Compound, System, Theory, Remark, Result
Nd-doped polar orthorhombic HfO₂ (Pca2₁) with Nd on 6.25% of cation sites and charge-compensating vacancies on 1.56% of O sites, "(001) film with εxx = εyy = -2% in the film plane, one Hf₃₀Nd₂O₆₃ SQS supercell, homogeneous reversal, former spacer layers carrying the polarization afterwards and former polar layers acting as spacers", r2SCAN+rVV10, not checked against measurements, "ΔEsw (switching barrier) 76.5 meV per formula unit; energy offset of the reversed-polarization state from the starting state, without dopant migration 33.4 meV per formula unit; ½ΔP on switching, c-axis component 55.3 μC/cm2"
wurtzite-type ZnS with calcium substituted on 33.3% of the cation sites, "no applied stress, one quasirandom Zn₃₂Ca₁₆S₄₈ supercell, single-domain homogeneous reversal by way of the h-BN-type structure", LDA, not checked against measurements, "ΔEsw (switching barrier) 149.9 meV per formula unit; energy offset of the reversed-polarization state from the starting state, without dopant migration 4.6 meV per formula unit; ½ΔP on switching, c-axis component 53.3 μC/cm2"
"tin-doped HfO₂ in the polar Pca2_1 phase, Sn on 6.25% of cation sites", "(001) film with εxx = εyy = 0% in the film plane, one Hf₃₀Sn₂O₆₄ SQS supercell, homogeneous reversal, former spacer layers carrying the polarization afterwards and former polar layers acting as spacers", LDA, not checked against measurements, "ΔEsw (switching barrier) 77.0 meV per formula unit; energy offset of the reversed-polarization state from the starting state, without dopant migration 0.0 meV per formula unit; ½ΔP on switching, c-axis component 55.5 μC/cm2"
Mg-doped polar orthorhombic ZrO₂ (Pca2₁) with Mg on 6.25% of cation sites and charge-compensating vacancies on 3.12% of O sites, "(001) film with εxx = εyy = 0% in the film plane, one Zr₃₀Mg₂O₆₂ SQS supercell, homogeneous reversal, former spacer layers carrying the polarization afterwards and former polar layers acting as spacers", HSE06 on r2SCAN+rVV10 geometries, not checked against measurements; the polar phase is strongly distorted, ΔEsw (switching barrier) 28.9 meV per formula unit